We ran RPBE ΔSCF on r2SCAN+rVV10 geometries on a surface Ir atom (bonded to 9 Ir, and to O of the adsorbate; 1.2 Å below the adsorbate-free surface's top heavy atom) beside reacted MoOCl4 (split into Cl3MoO (on Ir and O) and Cl (on Ir)) on Ir(111), with a quarter layer of O in fcc hollows (2×2) (coverage 0.98 per nm²) (remark: its lab check passed, but had no case like this; other products may be lower) and found that its Ir 4f7/2 BE (vs. EF, one-point calibration to experiment) is 60.60 eV and its Ir 4f7/2 core-level shift with respect to the substrate line is -0.21 eV.